First-principles data

## In2 Se1 Te1, 2D sheet, uniaxial strain of +1% in the sheet plane, transverse to the shortest primitive vector
hybrid DFT (HSE06) results
remark: doubtful
electron affinity: 3.9 eV

## Se2 Sn1, 2D sheet
DFT-PBEsol results
electron affinity: 5.2 eV